DFT results

Ba2SiSSe3 (space group P21/m), neutral Se vacancy (site 2 of 2), 28-atom cell / PBE0-1/3 / calculated widest gap near the Fermi level 4.194 eV / calculated gap between filled and empty levels 4.194 eV
Zn2Si2PAs3 (space group C2), Te substituting for P, 1 in 4 / HSE06 (remark: doubtful: the k-mesh, or the interpolation on it, may be too coarse) / calculated widest gap near the Fermi level 1.634 eV
Cs2PbTe2 (space group C2/c), Ag substituting for Pb, 1 in 6 / HSE06 / calculated widest gap near the Fermi level 1.918 eV / net spin moment of the cell 1 μB / largest spin moment on one atom 0.087 μB
trigonal TiZnF6 (space group P-31c) / PBE0 / calculated widest gap near the Fermi level 7.558 eV / calculated gap between filled and empty levels 7.558 eV
chalcopyrite CuGaTe2 (space group I-42d), Ag substituting for Cu, 25% Ag / mBJ / calculated widest gap near the Fermi level 1.019 eV / calculated gap between filled and empty levels 1.019 eV; vs measured: undoped CuGaTe2 (chalcopyrite, I-42d): band gap 1.23 eV
tetragonal ordered In0.25Al0.75As0.5Sb0.5 (space group P-4m2) / GW (G0W0 from HSE06) / calculated widest gap near the Fermi level 1.680 eV / calculated gap between filled and empty levels 1.680 eV
Ta2O5 (space group Pbam), neutral O vacancy (site 3 of 3), 28-atom cell / HSE06@PBE / calculated widest gap near the Fermi level 2.960 eV / calculated gap between filled and empty levels 2.105 eV; vs measured: undoped Ta2O5 (phase not stated): band gap 3.9 eV
Cu3PS4 (space group Pmn21), Hf substituting for Cu (site 1 of 2), 1 in 12 / HSE06 / calculated widest gap near the Fermi level 0.523 eV / calculated gap between filled and empty levels 0.408 eV / net spin moment of the cell 1 μB / largest spin moment on one atom 0.246 μB